Task: estimate the vdW-DF result for Ti2TaNi2PdGe3 (Amm2) ((001) plane strained biaxially by -0.75%).
Answer: elastic strain energy 1.316 meV atom⁻¹ and average in-plane stress (tensile positive) -1.835 GPa

Q: What does PET-OMat-S (machine-learned potential) give for SnSi11 (P3m1) ((0001) plane strained biaxially by -2.25%)?
A: The elastic strain energy is 12.82 meV atom⁻¹ and the average in-plane stress (tensile positive) is -4.462 GPa.